Simulation summary

| compound | symmetry | system | functional | remark | result |
|---|---|---|---|---|---|
| ZrCu2Sn | Fm-3m | - | vdW-DF-C09 | - | V/N 16.2 Å^3/atom |
| CaZnPN | P4/nmm | - | DFT (LDA) | - | D(E) averaged from about 0.2 eV below to about 0.2 eV above EF 0.176 states/eV per atom |
| VPd2 | Cmcm | fixed VCu2 cell | DFT-r2SCAN | - | lowest optical phonon frequency at Γ (imaginary shown as negative) 140.1 cm⁻¹ |
| FrAgCuPo2 | I-4m2 | - | DFT-PBEsol | - | lowest optical phonon frequency at Γ (imaginary shown as negative) 25.02 cm⁻¹ |
| BaSiS3 | C2/m | - | DFT-PBEsol | - | total (electronic + ionic) dielectric constant 13.9 |
| ZrSe2Br2 | C2/m | (001) biaxial strain, ε = -2.4% | r2SCAN+D3(BJ) | - | energy relative to the unstrained structure 9.572 meV/atom; mean in-plane stress (negative in compression) -2.406 GPa |
| ZrPd3B | Pm-3m | - | DFT-HSE06 | - | lowest optical phonon frequency at Γ (imaginary shown as negative) -74.69 cm⁻¹ |
| ordered Cd0.4Hg0.6Te | R3m | (0001) biaxial strain, ε = -1% | N12 | - | V/N 34.7 Å^3/atom |
| YNaSe2 | P-3m1 | - | DFT-PBEsol | - | ΔHf -1.68 eV per atom |
| CdInPSe | R3m | - | r2SCAN+D3(BJ)-ATM | - | V/N 26.9 Å^3/atom |
| Cs4RbCuO2Te | P4/mmm | +3.38% shear deformation between [110] and [001] | SevenNet-0 (machine-learned potential) | without LO-TO splitting | maximum zone-center phonon frequency (no LO-TO splitting) 617 cm⁻¹ |
| Sr6SiO8 | Fm-3m | - | DFT-r2SCAN | - | total (electronic + ionic) dielectric constant 16.1 |